crystal, symmetry, functional, heat of formation [eV atom⁻¹], experimental value
PbSnF8, "I-4m2, tetragonal", r²SCAN+rVV10, -2.39, -
cesium monoxide (Cs2O), "Pbcn, orthorhombic", GGA-PBE, -0.91, "Cs2O (hexagonal, R-3m): formation enthalpy -346 kJ/mol (298 K)"
Pb2ZrSnO6, R3m, r²SCANh, -2.15, -
AsF5, I4, r²SCAN+rVV10, -2.24, -